{"compound": "amorphous In-Zn oxide (In:Zn = 1:2)", "system": "O atom (bonded to 2 In and 2 Zn; 2.83 Å from the defect) at interstitial H (charge +1; as a hydroxyl; nearest metals Zn at 2.5 Å, Zn at 2.6 Å, In at 2.6 Å, In at 2.6 Å and Zn at 2.8 Å)", "method": "r²SCAN", "remark": "such values missed their lab check; a learned potential made the glass", "¹⁷O quadrupole coupling constant (C_Q) [MHz]": 1.59, "asymmetry parameter η of the electric field gradient tensor": 0.12}
{"compound": "In-Ga-Zn oxide (amorphous, 1:1:4 metal atomic ratio)", "system": "Ga atom (neighbours O at 1.85, 1.85 and 1.87 Å; nearest metal Zn at 3.07 Å; 1.76 Å from the defect) with the most spin in its sphere at an O vacancy (charge +1; the missing O was bonded to 1 Ga and 2 Zn; nearest metals Ga at 1.8 Å, Zn at 2.0 Å, Zn at 2.3 Å, Zn at 3.1 Å and Zn at 3.1 Å)", "method": "LAK on r²SCAN geometries", "remark": "a learned potential made the glass; this form is never the stable one in HSE06", "s-orbital spin population in the atom's PAW sphere [electrons]": 0.106, "atomic p spin population (PAW sphere) [electrons]": 0.106, "l = 2 spin population in the atom's PAW augmentation sphere [electrons]": 0.004}
{"compound": "RhSi", "space_group": "#198", "system": "point defect Cl_i", "method": "RPBE + defect scattering theory", "remark": "not checked against measurements; only the initial slope, as a whole at.% may add far less; may not be converged with the cell's size; a host atom left its site as it relaxed", "residual resistivity increase per at.% of defects, dilute limit [μΩ cm per at.%]": 620}
{"compound": "hydrogen-terminated Ge(110) surface", "system": "reaction SiHCl3(g) + H* → SiHCl2* + HCl(g) (exchange with a surface group; the two bonds swap partners) at a surface Ge atom, periodic surface cell, 1.36 nm²", "method": "ωB97M-V//r²SCAN+rVV10 with a CCSD(T) cluster correction", "remark": "not checked against measurements", "surface reaction barrier from the adsorbed reactant, E_act [eV]": 2.55, "ΔETS with reactants at infinite separation as reference [eV]": 2.24, "reverse barrier from the adsorbed products [eV]": 1.89, "energetic span of the reaction path, desorption included (largest rise from any state to a later one) [eV]": 2.55}
{"compound": "freestanding ZrO2 membrane with (011) faces and 8 cation layers, derived from the antipolar orthorhombic Pbca polymorph", "system": "reference cell for hkl: 10.1 × 5.3 × 5.1 Å, adsorbate loading per face: 3 H2O per 74 Å²", "method": "r²SCAN+rVV10", "remark": "not checked against measurements; sensitive to the arrangement of H; the k-mesh can miss a band edge", "E_vac − E_VBM at the surface with the higher E_vac [eV]": 6.67, "ionization potential (IP) at the face with the lower vacuum level [eV]": 6.64, "depth of the conduction band minimum below the higher of the two surface vacuum levels [eV]": 2.37, "electron affinity Eea of the termination with the lower vacuum energy [eV]": 2.34, "calculated energy gap (counting any surface states) [eV]": 4.30}
{"compound": "gaseous TaF2", "system": "name: tantalum difluoride", "method": "ωB97X-D3(BJ)", "remark": "a ground state's spin is unsure", "Hirshfeld charge on Ta [e]": 0.52, "Hirshfeld atomic charge of each F [e]": -0.26, "Hirshfeld ρs(Ta)": 2.98, "integrated spin density on each F atom (Hirshfeld partitioning)": 0.01}
{"compound": "gas-phase reaction AgCl(PMe3) → AgCl + PMe3", "method": "a collision-limit estimate on r²SCAN-D4//PBE0-D3(BJ)", "remark": "not checked against measurements", "log10 of an upper bound on the high-pressure rate constant in s⁻¹ at 200 °C": -4.2, "log10 of an upper bound on the high-pressure rate constant in s⁻¹ at 300 °C": -0.3, "log10 of an upper bound on the high-pressure rate constant in s⁻¹ at 400 °C": 2.3}
{"compound": "amorphous In2O3", "system": "O atom (bonded to 4 In at 2.10 to 2.31 Å), defect-free, quenched sample 4", "method": "LAK on r²SCAN geometries", "remark": "such values missed their lab check; a learned potential made the glass", "¹⁷O quadrupole coupling constant (C_Q) [MHz]": -1.01}
{"compound": "zinc-blende InSb", "space_group": "F-43m", "system": "Co on In's site", "method": "r²SCAN+rVV10", "Bader charge of the Co atom in charge state -1 [e]": 0.30}
{"compound": "(-111)-oriented monoclinic HfO2 after surface hydroxylation (2.3 × 10¹⁴ terminal and 2.3 × 10¹⁴ bridging OH groups/cm²)", "system": "Hf atom (in HfI2; bonded to 2 I, and to 3 O of the surface) of the adsorbed product of the step O-H* + O-HfI3* → (O)2HfI2* + HI (earlier: HfI4 binds at O-H and loses I as HI), adsorbed at a surface density of 0.76 × 10¹⁴ per cm²", "method": "PBEsol ΔSCF on r²SCAN+rVV10 geometries", "remark": "its lab check passed, but had no case like this; the product may have lower forms; less sure for a transition metal in a compound", "Hf 4f7/2 relative binding energy (substrate line set to zero) [eV]": -0.23}
{"compound": "adsorbed CHCHCCO on Ru(10-15)", "method": "rev-vdW-DF2", "remark": "this method missed its lab check", "formation energy taking CH4(g), H2O(g) and H2(g) as reference states [eV]": 3.67}
{"compound": "hexagonal La2O3", "space_group": "P-3m1", "system": "Re on La's site", "method": "r²SCAN with HSE06 band edges", "remark": "spin-orbit coupling matters here, and is left out; less sure for a partly filled d or f shell; r2SCAN misplaces the host's 4f levels; the host's gap may be too narrow", "trap level Et − Ev (+3/+4) [eV]": 1.76, "trap depth Ec − Et (+3/+4) [eV]": 3.52, "trap level Et − Ev (+2/+3) [eV]": 2.40, "trap depth Ec − Et (+2/+3) [eV]": 2.88, "trap level Et − Ev (0/+2) [eV]": 3.13, "trap depth Ec − Et (0/+2) [eV]": 2.16}
{"compound": "clean α-Al2O3(0001)", "system": "surface O atom (bonded to 2 Al, and to Si of the adsorbate; 0.2 Å above the adsorbate-free surface's top heavy atom) beside intact adsorbed trisilylamine, adsorbed at a surface density of 0.73 × 10¹⁴ per cm²", "method": "r²SCAN+rVV10", "remark": "at best metastable, as a reacted form is lower", "shortest O–Al bond [angstrom]": 1.85, "distance from O to its farthest bonded Al neighbor [angstrom]": 1.95, "length of the O-Si bond to the adsorbed species [angstrom]": 1.71}
{"compound": "InGaZnO4 in the amorphous state", "system": "Zn atom (bonded to 4 O; 2.67 Å from the defect) at an O vacancy (charge +2; the missing O was bonded to 2 In and 1 Zn; nearest metals Zn at 2.0 Å, In at 2.1 Å, In at 2.3 Å, Zn at 2.7 Å and Zn at 3.1 Å)", "method": "r²SCAN", "remark": "not checked against measurements; a learned potential made the glass; without the cell's charged background, about 0.2 eV higher per unit of positive charge; with the core hole its sign may differ", "initial-state ΔBE(Zn 1s) vs. the Zn mean in the defect-free film [eV]": -0.01, "Zn 1s binding energy shift in the initial-state approximation, relative to the same atom without the defect [eV]": 0.36}
{"compound": "monoclinic HfO2 (P21/c) alloyed with Ge at 25% of the metal sites", "system": "zero stress, one Hf24Ge8O64 special quasirandom structure (SQS)", "method": "r²SCAN+rVV10", "remark": "not checked against measurements; the monoclinic phase is strongly distorted", "calculated energy gap (counting any defect levels) [eV]": 4.02}
{"compound": "polar orthorhombic (Pca21) HfO2 with Y on 12.5% of the cation sites and compensating vacancies on 3.12% of the O sites", "system": "zero stress, one Hf28Y4O62 SQS supercell, coherent switching, oxygen moving across the cation planes, Pbcm pathway", "method": "HSE06 on r²SCAN+rVV10 geometries", "calculated energy gap (at the transition state) [eV]": 4.89}
{"compound": "gaseous TaF4(SMe)⁻", "system": "doublet, anion of: tetrafluoro(methanethiolato)tantalum", "method": "ωB97X-D3(BJ)", "min. Ta-F distance (centre to ligand) [angstrom]": 1.912, "longest center-to-ligand Ta–F distance [angstrom]": 1.997, "Ta–S distance [angstrom]": 2.348, "smallest F–Ta–F bond angle [degrees]": 88, "widest F–Ta–F angle [degrees]": 171, "smallest angle between Ta–F and Ta–S bonds at the same Ta atom [degrees]": 90}
{"compound": "gaseous Al(NCO)3", "system": "name: tris(isocyanato)aluminium", "method": "ωB97X-D3(BJ)", "Hirshfeld charge on Al [e]": 0.82, "Hirshfeld charge on each isocyanato ligand [e]": -0.27}
{"compound": "bare W(110) surface", "system": "pentakis(dimethylamido)tantalum adsorbed on a full inhibitor layer of aniline (bound by aniline → C6H6N* + ½ H2; 2.0 per nm²), less one molecule per cell,, simulation cell cross-section 1.48 nm²", "method": "r²SCAN+rVV10", "minimum H(molecule)–W(surface) distance [angstrom]": 2.52, "precursor Ta height relative to the top of the undisturbed layer (highest heavy atom) [angstrom]": 2.9, "q_Bader of the adsorbed molecule [e]": -0.07}
{"compound": "aqueous [TiCl(OH)(H2O)4]²⁺", "system": "octahedral, singlet", "method": "B3LYP-D4/C-PCM with no outer waters", "O–H distance for the bond involving the most positive hydrogen atom [angstrom]": 0.974, "vibrational ZPE [kJ mol⁻¹]": 297.1, "co-ordination number of the titanium centre": 6}
{"compound": "Be", "space_group": "P63/mmc", "system": "cleavage on the (01-12) plane, cut between atomic planes 0.44 Å apart", "method": "RPBE on rescaled r²SCAN geometries", "remark": "not checked against measurements", "relaxed cleavage energy (sum over both faces, 1×1 cell) [J m⁻²]": 4.17, "unrelaxed work of separation (both surfaces combined) [J m⁻²]": 4.39, "ideal cleavage strength (rigid separation, estimated at the opening where the r2SCAN stress peaks) [GPa]": 36.5}
{"compound": "In-Ga-Zn oxide (amorphous, 2:1:2 metal atomic ratio)", "system": "Zn atom (bonded to 4 O; 2.68 Å from the defect) at interstitial H (charge +1; as a hydroxyl; nearest metals Ga at 2.3 Å, Ga at 2.3 Å, Zn at 2.7 Å, In at 2.8 Å and Zn at 3.0 Å)", "method": "r²SCAN", "remark": "such values missed their lab check; a learned potential made the glass", "⁶⁷Zn quadrupole coupling constant (C_Q) [MHz]": 21.2, "asymmetry parameter η of the electric field gradient tensor": 0.24}
{"compound": "gaseous Bi(OSiMe3)3", "method": "PBE0-D3(BJ)", "molecular dipole [D]": 1.99, "E(HOMO) [eV]": -7.54, "calculated HOMO-LUMO energy gap [eV]": 6.74, "zero-point vibrational correction [kJ mol⁻¹]": 905.7, "S°(298 K) [J/(mol K)]": 767, "harmonic frequency of the strongest IR band [cm-1]": 900}
{"compound": "In-site Sn with added H close to the a-Al2O3/a-In3GaZn2O8 interface", "system": "distance from interface 1 into the amorphous In3GaZn2O8: 6.6 Å", "method": "r²SCAN", "remark": "one site in one model; this method missed its lab check", "r(O-H) at charge +2 [angstrom]": 1.014, "harmonic-approximation O-H stretch wavenumber ν̃ at q = +2 [cm-1]": 2754, "harmonic O–²H stretching frequency, charge state +2 [cm-1]": 2005, "anharmonic O-D LVM wavenumber, q = +2 [cm-1]": 1713}
{"compound": "formation of the Cl⁺ fragment ion from gaseous CoCl2⁺ by neutral loss of CoCl", "method": "ωB97M-V//ωB97X-D3(BJ)", "remark": "not checked against measurements", "ΔE of dissociation at 0 K [eV]": 6.32}
{"compound": "gas-phase dissociation Mo(O)EtCl → Mo(O)Et + Cl", "method": "B2GP-PLYP-D3(BJ)//ωB97X-D3(BJ)", "remark": "not checked against measurements; a ground state's spin is unsure", "dissociation energy at 0 K [eV]": 4.78}
{"compound": "a shorted capacitor of tetragonal (P4mm) KNbO3 (001) between Rh-ended RhAl(001) electrodes", "system": "17 cation planes thick, ending in NbO2, CsCl-type RhAl strained to fit the film, abrupt single-domain model, planes counted from the interface that the polarization points away from", "method": "r²SCAN+rVV10", "remark": "not checked against measurements; the electrode is strained by up to 5.6%", "layer-resolved density of states at EF for cation layer 7 [per eV per cation]": 0.045, "layer-resolved density of states at EF for cation layer 8 [per eV per cation]": 0.0010, "layer-resolved density of states at EF for cation layer 9 [per eV per cation]": 0.092, "layer-resolved density of states at EF for cation layer 10 [per eV per cation]": 0.0020, "layer-resolved density of states at EF for cation layer 11 [per eV per cation]": 0.18, "layer-resolved density of states at EF for cation layer 12 [per eV per cation]": 0.0036}
{"compound": "two-atom system of uncharged Ga and Sb in free space", "system": "lowest-lying state found, classical elastic scattering, repulsive part of the interaction, vs. relative kinetic energy", "method": "scalar-relativistic ωB97M-V", "remark": "not checked against measurements", "σm at 100 eV [Å²]": 4.47, "σm at 300 eV [Å²]": 2.89, "σm at 1000 eV [Å²]": 1.62, "σm at 3000 eV [Å²]": 0.849}
{"compound": "SiMe3Cl adsorbed on Si(100)-(2×1), with one H on each dimer atom", "system": "non-dissociative adsorption, θ = 0.85 nm⁻²", "method": "r²SCAN+rVV10", "adsorption-induced deformation energy of the surface [eV]": 0.01, "adsorbate preparation energy [eV]": 0.00, "interaction energy between the distorted adsorbate and distorted surface [eV]": -0.31, "non-local dispersion part of the adsorption energy [eV]": -0.24}
{"compound": "amorphous In-Ga-Zn oxide (In:Ga:Zn = 1:3:2)", "system": "O atom (neighbours Ga at 1.91 Å (which has 5 O), Zn at 1.94 Å (4 O), Zn at 2.07 Å (4 O), Zn at 2.22 Å (4 O); 3.93 Å from the defect) at an O vacancy (charge 0; the missing O was bonded to 3 In and 1 Ga; nearest metals Ga at 1.7 Å, In at 2.2 Å, In at 2.5 Å, In at 2.6 Å and Zn at 3.1 Å), 1 eV broadening, energy scale calibrated to ZnO's measured peak", "method": "r²SCAN with a full core hole", "remark": "such values missed their lab check; a learned potential made the glass", "X-ray absorption onset E_onset at the O K edge (0.25 Mb criterion) [eV]": 532.39, "normalized first moment of the O K-edge XAS spectrum over 528–548 eV [eV]": 538.56, "O K-edge NEXAFS peak position (1st of 3) [eV]": 534.6, "position of the 2nd of 3 oxygen K-edge absorption peaks [eV]": 544.1, "energy of the 3rd of 3 peaks in the O K-edge XAS spectrum [eV]": 546.7}
{"compound": "wurtzite AlN with Gd on 8.33% of the cation sites", "system": "stress-free, one quasi-random Al44Gd4N48 cell", "method": "r²SCAN+rVV10", "remark": "this method missed its lab check", "kt^2 [%]": 7.9}
{"compound": "an isolated pair of neutral Tc and La atoms", "system": "lowest electronic state found, the interaction energy over the bare nuclei's repulsion", "method": "scalar-relativistic r²SCAN", "remark": "not checked against measurements", "φ(r = 0.35 Å)": 0.0890, "φ(r = 0.4 Å)": 0.0702, "φ(r = 0.45 Å)": 0.0569, "φ(r = 0.5 Å)": 0.0467, "φ(r = 0.6 Å)": 0.0316, "φ(r = 0.7 Å)": 0.0212}